First-principles data

- AlH(CH3)* on Al/Ni-terminated NiAl(110) precovered with 3.2 PF3/nm², 0.94 nm² cell: rev-vdW-DF2 shortest Al–Ni bond length between adsorbate and surface 2.33 Å, shortest Al-Al bond length at the adsorbate/surface interface 2.85 Å, shortest H–Ni bond length between adsorbate and surface 1.56 Å, Al–C bond length in the adsorbate 1.95 Å, C–H bond length in the adsorbate 1.10 Å, Al–H bond length in the adsorbate 1.83 Å